DFT results

| formula | space group | system | functional | remark | defect pairing energy (negative when pairing is favourable) [eV] |
|---|---|---|---|---|---|
| triclinic As7 Ge4 Si1 Zn4 | P1 | close pair | r2SCAN+D3(BJ)-ATM+SOC | doubtful: it includes the strain energy of another functional's geometry | -0.086 |
| tetragonal Nb-Cu-Rh compound Nb$_8$CuRh$_7$ | I4/mmm | middle pair | MACE-MPA-0 (machine-learned potential) | - | -0.041 |
| triclinic Cr-Fe-Ga compound CrFe$_8$Ga$_3$ | P1 | far pair | PET-OMat-S (machine-learned potential) | - | -0.039 |
| triclinic lithium gallium germanide Li$_2$Ga$_{22}$Ge$_3$ | P1 | far pair | HSE06 | doubtful: it includes the strain energy of another functional's geometry | -0.371 |